Calculated properties

According to r2SCAN with spin–orbit coupling, Al₂O₅Pb (Cmcm) has a valence-band spin-splitting energy of 0.00 meV, a valence-band spin-splitting strength α_v of 0.00 eV Å, a magnitude of the conduction-band spin splitting of 0.00 meV and a coefficient α of the linear-in-k spin splitting in the conduction band of 0.00 eV Å.
According to r2SCAN with spin–orbit coupling, FSeY (P6₃/mmc) has a valence-band spin-splitting energy of 0.00 meV, a valence-band spin-splitting strength α_v of 0.00 eV Å, a magnitude of the conduction-band spin splitting of 0.00 meV and a coefficient α of the linear-in-k spin splitting in the conduction band of 0.00 eV Å.
At the r2SCAN with spin–orbit coupling level, BaTe4O9 (C2/c) shows a valence-band spin-splitting energy of 0.00 meV, a valence-band spin-splitting strength α_v of 0.00 eV Å, a magnitude of the conduction-band spin splitting of 0.00 meV and a coefficient α of the linear-in-k spin splitting in the conduction band of 0.00 eV Å.
At the r2SCAN with spin–orbit coupling level, LaS₂Tl (R-3m) shows a valence-band spin-splitting energy of 0.00 meV, a valence-band spin-splitting strength α_v of 0.00 eV Å, a magnitude of the conduction-band spin splitting of 0.00 meV and a coefficient α of the linear-in-k spin splitting in the conduction band of 0.00 eV Å.
At the r2SCAN with spin–orbit coupling level, BCdHO₃ (P2₁/c) shows a valence-band spin-splitting energy of 0.00 meV, a valence-band spin-splitting strength α_v of 0.00 eV Å, a magnitude of the conduction-band spin splitting of 0.00 meV and a coefficient α of the linear-in-k spin splitting in the conduction band of 0.00 eV Å.
At the r2SCAN with spin–orbit coupling level, C₁₁H₁₅N₃O₆ (P-1) shows a valence-band spin-splitting energy of 0.00 meV, a valence-band spin-splitting strength α_v of 0.00 eV Å, a magnitude of the conduction-band spin splitting of 0.00 meV and a coefficient α of the linear-in-k spin splitting in the conduction band of 0.00 eV Å.
According to r2SCAN with spin–orbit coupling, Ba₂N₂Ru (I4/mmm) has a valence-band spin-splitting energy of 0.00 meV, a valence-band spin-splitting strength α_v of 0.00 eV Å, a magnitude of the conduction-band spin splitting of 0.00 meV and a coefficient α of the linear-in-k spin splitting in the conduction band of 0.00 eV Å.
According to r2SCAN with spin–orbit coupling, K₃S₈Y₃Zr (R-3m) has a valence-band spin-splitting energy of 0.00 meV, a valence-band spin-splitting strength α_v of 0.00 eV Å, a magnitude of the conduction-band spin splitting of 0.00 meV and a coefficient α of the linear-in-k spin splitting in the conduction band of 0.00 eV Å.
According to r2SCAN with spin–orbit coupling, GeO₈SrV₂ (P-3) has a valence-band spin-splitting energy of 0.00 meV, a valence-band spin-splitting strength α_v of 0.00 eV Å, a magnitude of the conduction-band spin splitting of 0.00 meV and a coefficient α of the linear-in-k spin splitting in the conduction band of 0.00 eV Å.
According to r2SCAN with spin–orbit coupling, Na2CaP2S6·8H2O (C2/c) has a valence-band spin-splitting energy of 0.00 meV, a valence-band spin-splitting strength α_v of 0.00 eV Å, a magnitude of the conduction-band spin splitting of 0.00 meV and a coefficient α of the linear-in-k spin splitting in the conduction band of 0.00 eV Å.
According to r2SCAN with spin–orbit coupling, RbRhS₂ (R-3m) has a valence-band spin-splitting energy of 0.00 meV, a valence-band spin-splitting strength α_v of 0.00 eV Å, a magnitude of the conduction-band spin splitting of 0.00 meV and a coefficient α of the linear-in-k spin splitting in the conduction band of 0.00 eV Å.
According to r2SCAN with spin–orbit coupling, BiO₃Tl₃ (P2₁/m) has a valence-band spin-splitting energy of 0.00 meV, a valence-band spin-splitting strength α_v of 0.00 eV Å, a magnitude of the conduction-band spin splitting of 0.00 meV and a coefficient α of the linear-in-k spin splitting in the conduction band of 0.00 eV Å.
According to r2SCAN with spin–orbit coupling, HOY (R-3m) has a valence-band spin-splitting energy of 0.00 meV, a valence-band spin-splitting strength α_v of 0.00 eV Å, a magnitude of the conduction-band spin splitting of 0.00 meV and a coefficient α of the linear-in-k spin splitting in the conduction band of 0.00 eV Å.
According to r2SCAN with spin–orbit coupling, Ga₃InSe₄ (P6₃mc) has a valence-band spin-splitting energy of 0.00 meV, a magnitude of the conduction-band spin splitting of 0.00 meV and a coefficient α of the linear-in-k spin splitting in the conduction band of 0.10 eV Å.
According to r2SCAN with spin–orbit coupling, Cs₂SbTl (P2₁/m) has a valence-band spin-splitting energy of 0.00 meV, a valence-band spin-splitting strength α_v of 0.00 eV Å, a magnitude of the conduction-band spin splitting of 0.00 meV and a coefficient α of the linear-in-k spin splitting in the conduction band of 0.00 eV Å.
According to r2SCAN with spin–orbit coupling, Ca₄O₁₉Sb₆ (I23) has a valence-band spin-splitting energy of 0.00 meV and a magnitude of the conduction-band spin splitting of 0.00 meV.